Computed values

| Compound | Symmetry | Case | Method | Remark | Result |
|---|---|---|---|---|---|
| InAlN2 | R-3m | at 12 GPa | r2SCAN meta-GGA | - | relative volume change -4.707 % |
| VPd2Pt | P4/mmm | -2.4% biaxial strain in the (100) plane | r2SCAN meta-GGA | - | unit-cell edge length c 3.829 Å; calculated density 13.30 g cm⁻³; mean nearest-neighbour (NN) spacing 2.686 Å; shortest center-to-vertex distance in the V coordination polyhedron 2.686 Å; longest V–neighbour distance in the first coordination sphere 2.758 Å; ε⊥ (normal to the (100) plane) 2.878 % |
| ordered ZnZr0.5Ti0.5 | P4mm | at the lattice parameters of Mg2ZrTi | HSE06 hybrid DFT | - | electronic density of states near the Fermi level (within about 0.2 eV) 0.501 states/eV per atom; mean magnitude of the group velocity on the Fermi surface 4.755 10⁵ m/s |
| ordered Mg0.375Zn0.625O | P3m1 | - | GGA-PBEsol | - | lowest Γ-point phonon frequency excluding acoustic modes (imaginary reported as negative) 44.57 1/cm; direction-averaged lattice contribution to the thermal conductivity at 300 K 28.28 W/mK; κL (⊥ c, 300 K) 34.24 W/mK; lattice contribution to the c-axis thermal conductivity at 300 K 16.34 W/mK; mean κ_lat of the monoisotopic crystal at T = 300 K 30.61 W/mK |
| SrAl2Te4 | I422 | - | r2SCAN meta-GGA | - | bulk elastic modulus 27 GPa |
| Ga6N2P3As | P3m1 | (0001) plane strained biaxially by +2% | MACE-MPA-0 (machine-learned potential) | - | strain energy per atom 6.824 meV per atom; average of the two in-plane principal stresses (tension taken as positive) 2.913 GPa |
| In3Sc6PN2 | C2/m | - | r2SCAN meta-GGA | - | electronic density of states near the Fermi level (within about 0.4 eV) 0.405 states/eV per atom; Γ-point frequency of the computational cell's topmost phonon branch 448.5 1/cm; E_mix (ref. Sc2InN and Sc2InP, both R-3m) 31.55 meV per atom |
| Au2AgMg3Ca6 | Cmmm | - | PET-OMAD-S (machine-learned potential) | - | formation energy from the elements -0.3 eV atom⁻¹ |
| ZrNaO3 | C2/m | - | DFT-LDA | doubtful | hole conductivity effective mass (directional harmonic mean) 5.234 m0 |
| Sc2AsN | P4/mmm | - | HSE06 hybrid DFT | - | electronic density of states near the Fermi level (within about 0.4 eV) 0.040 states/eV per atom |
| TiBaP2O8 | P-3m1 | - | r2SCAN meta-GGA | doubtful | hole conductivity effective mass (directional harmonic mean) 2.033 m0 |
| Ag3Zn2Mg3 | P-62m | - | SevenNet-0 (machine-learned potential) | - | bulk elastic modulus 60 GPa |
| CdRa2SeO6 | Fm-3m | - | HSE06 hybrid DFT | - | cell volume per atom 14 A^3/atom |
| MgZn4Al2 | C2/m | - | PET-OMAD-S (machine-learned potential) | - | VRH shear modulus G 23.83 GPa; VRH Young's modulus 64.34 GPa; VRH Poisson's ratio 0.350; longitudinal wave speed cL in a polycrystal 4.525 km/s; polycrystalline shear wave velocity 2.174 km/s; ΘD (elastic) 288.9 K |
| Al2NiAu2Zr3Mg | Amm2 | - | r2SCAN meta-GGA | - | cell volume per atom 18 A^3/atom |
| MoTiGe4 | C2/m | at the lattice parameters of VMoGe4 | GGA-PBEsol | - | electronic density of states near the Fermi level (within about 0.2 eV) 0.340 states/eV per atom; intraband plasma frequency ωp (isotropic average) 4.749 eV; product of resistivity and electron mean free path, averaged over directions 14.02 10⁻¹⁶ Ω m² |